Calculated properties

Within optB86b-vdW, hexagonal CuScMg in P6̄2m is found to have a ΔEf of -0.2 eV atom⁻¹.

trigonal Bi₂GeSb₂Te₇ in P3̄m1 was studied in r2SCAN+rVV10, where its ΔEf equals -0.2 eV atom⁻¹.